- As2CdGe2P2Zn (C2): r2SCAN meta-GGA harmonic average of the effective mass of holes over crystal directions 0.180 m0
- C28H14O6 (P21/c), under 8 GPa pressure: rVV10 (remark: doubtful: the cell isn't fully relaxed) harmonic average of the effective mass of holes over crystal directions 1.399 m0
- α-Li3N, +2.4% isotropic strain within the (0001) plane: DFT-LDA harmonic average of the effective mass of holes over crystal directions 1.331 m0
- Ba5Bi2OTe (P4/mmm): r2SCAN meta-GGA harmonic average of the effective mass of holes over crystal directions 0.232 m0, isotropic shear modulus μ (Hill approximation) 19.39 GPa, polycrystalline Young's modulus (Hill) 48.63 GPa, single-crystal elastic constant C11 64.68 GPa, single-crystal elastic constant C12 19.69 GPa